First-principles data

crystal, symmetry, case, method, remark, result
Ti₄ZnInO₂, #187, +2.4% biaxial strain in the (10-10) plane, PET-OMAD-S (machine-learned potential), -, "energy relative to the unstrained cell 12.26 meV/atom; mean in-plane stress, positive in tension 5.751 GPa"
BaCu2HfS4, I222, -1.2% uniaxial strain along [100], PET-OMat-S (machine-learned potential), -, "energy relative to the unstrained cell 0.618 meV/atom; uniaxial stress, positive in tension -0.692 GPa"
SrAg₂PbS₄, #121, -1.5% uniaxial strain along [100], PET-MAD-S 1.6 (machine-learned potential), -, "energy relative to the unstrained cell 1.474 meV/atom; uniaxial stress, positive in tension -1.311 GPa"
CsSrCO3F, P-6m2, +1.5% biaxial strain in the (11-20) plane, r²SCAN+D3(BJ)-ATM, -, "energy relative to the unstrained cell 2.216 meV/atom; mean in-plane stress, positive in tension 1.319 GPa"
YAlO₃ (yttrium monoaluminate), #167, -1.2% biaxial strain in the (0001) plane, DFT (PBEsol), -, "energy relative to the unstrained cell 4.868 meV/atom; mean in-plane stress, positive in tension -6.216 GPa"
gray elemental selenium, -, -3% biaxial strain in the (0001) plane, r²SCAN+rVV10, -, "energy relative to the unstrained cell 3.927 meV/atom; mean in-plane stress, positive in tension -0.731 GPa"
GeSi₃, #156, +2.4% biaxial strain in the (0001) plane, mBEEF, "doubtful: the cells may differ in a second way, such as a distortion that only some of them made, so their differences needn't come from the stated change", "energy relative to the unstrained cell 14.77 meV/atom; mean in-plane stress, positive in tension 4.479 GPa"
In3Al2As3Sb2, R3m, "+3% biaxial strain in the (10-10) plane, other dimensions held", r2SCAN meta-GGA, -, "energy relative to the unstrained cell 20.09 meV/atom; mean in-plane stress, positive in tension 3.494 GPa"
Ga₂GeTe, #122, +2% biaxial strain in the (001) plane, optPBE-vdW, -, "energy relative to the unstrained cell 4.640 meV/atom; mean in-plane stress, positive in tension 1.316 GPa"
In₃GaTe₂Se₂, #160, +2.25% shear strain between [1-100] and [11-20], r²SCAN+D3(BJ), -, energy relative to the unstrained cell 1.132 meV/atom; shear stress 0.514 GPa
CsNaSeF₆, #149, -1% biaxial strain in the (0001) plane, r2SCAN meta-GGA, -, "energy relative to the unstrained cell 0.485 meV/atom; mean in-plane stress, positive in tension -0.389 GPa"
LiO (dilithium peroxide), #12, -1.2% uniaxial strain along [010], GAM, -, "energy relative to the unstrained cell 0.565 meV/atom; uniaxial stress, positive in tension -1.089 GPa"
L10 iron platinum, -, +3% uniaxial strain along [100], AM05, doubtful, energy relative to the unstrained cell 11.41 meV/atom
Rb₂PbCd₂Se₄, #12, "+3% uniaxial strain along [010], other dimensions held", WC, -, "energy relative to the unstrained cell 4.623 meV/atom; uniaxial stress, positive in tension 1.600 GPa"
RbK₃Zn₂As₂H₂, #6, -2.4% uniaxial strain along [001], SevenNet-l3i5+D3(BJ) (machine-learned potential), -, "energy relative to the unstrained cell 0.376 meV/atom; uniaxial stress, positive in tension -0.190 GPa"
HgZn₃Se₂Te₂, #160, "+2% uniaxial strain along [1-100], other dimensions held", r2SCAN meta-GGA, -, "energy relative to the unstrained cell 2.730 meV/atom; uniaxial stress, positive in tension 1.578 GPa"
Au, Fm-3m, +3% biaxial strain in the (111) plane, r²SCAN+rVV10, doubtful, energy relative to the unstrained cell 9.420 meV/atom
LiBiOSe, #129, -1.5% biaxial strain in the (001) plane, r2SCAN meta-GGA, -, "energy relative to the unstrained cell 4.043 meV/atom; mean in-plane stress, positive in tension -2.485 GPa"
MgTe, F-43m, +2.4% uniaxial strain along [110], DFT-LDA, -, "energy relative to the unstrained cell 1.837 meV/atom; uniaxial stress, positive in tension 0.790 GPa"
Pb₃SnS₄, #12, -1.5% biaxial strain in the (001) plane, r²SCAN+SOC, -, "energy relative to the unstrained cell 3.833 meV/atom; mean in-plane stress, positive in tension -1.631 GPa"
Sn₂GeSe₃, #156, -0.8% biaxial strain in the (11-20) plane, SOGGA11, doubtful, "energy relative to the unstrained cell 1.508 meV/atom; mean in-plane stress, positive in tension -1.057 GPa"
PtS2Cl2, C2/m, +1.6% uniaxial strain along [010], rVV10, -, "energy relative to the unstrained cell 1.585 meV/atom; uniaxial stress, positive in tension 1.487 GPa"
ZnCd₂Se₃, #156, -1% uniaxial strain along [0001], Stillinger-Weber (force field), -, "energy relative to the unstrained cell 0.670 meV/atom; uniaxial stress, positive in tension -0.830 GPa"
MgZnO₂, #156, "+2% biaxial strain in the (0001) plane, other dimensions held", rigid-ion Morse (force field), -, "energy relative to the unstrained cell 8.835 meV/atom; mean in-plane stress, positive in tension 5.705 GPa"
ScAlO₃ (scandium orthoaluminate), #11, "+3% biaxial strain in the (100) plane, other dimensions held", DFT (PBEsol), doubtful: two programs disagree under PBEsol, energy relative to the unstrained cell 22.66 meV/atom
half-Heusler MgPtSb, F-43m, +1% biaxial strain in the (110) plane, PET-OMat-S (machine-learned potential), -, "energy relative to the unstrained cell 1.336 meV/atom; mean in-plane stress, positive in tension 0.998 GPa"
CdZnS₂, #160, +4.5% shear strain between [0001] and [11-20], r2SCAN meta-GGA, -, energy relative to the unstrained cell 2.647 meV/atom; shear stress 0.843 GPa
Mg₂AlGa₃O₈, #166, +4.5% shear strain between [11-20] and [1-100], PET-MAD-S 1.6 (machine-learned potential), -, energy relative to the unstrained cell 6.299 meV/atom; shear stress 4.416 GPa
GaAl₃N₄, #156, +1.2% uniaxial strain along [0001], r2SCAN meta-GGA, -, "energy relative to the unstrained cell 1.711 meV/atom; uniaxial stress, positive in tension 4.326 GPa"
Na₃TeF, #221, +3.6% uniaxial strain along [111], DFT-LDA, -, "energy relative to the unstrained cell 4.075 meV/atom; uniaxial stress, positive in tension 1.978 GPa"
Mg₂Cd₂SSe₃, #156, -1% biaxial strain in the (11-20) plane, DFT-LDA, -, "energy relative to the unstrained cell 1.052 meV/atom; mean in-plane stress, positive in tension -0.686 GPa"
CaMg₂Sb₂, #164, "+1.5% uniaxial strain along [11-20], other dimensions held", PET-OMat-S (machine-learned potential), -, "energy relative to the unstrained cell 1.517 meV/atom; uniaxial stress, positive in tension 1.114 GPa"